DFT results

amorphous Al2O3 with no terminating surface groups, (dimethylamino)trimethylsilane adsorbed, surface cell area 1.11 nm² by r2SCAN+rVV10 (remark: one patch of a glass that a learned potential made) => minimum N(molecule)–Al(surface) distance 2.01 angstrom, relative lengthening of the molecule's most elongated Si-N bond upon adsorption 6 %, net Bader charge of the adsorbed molecule 0.01 e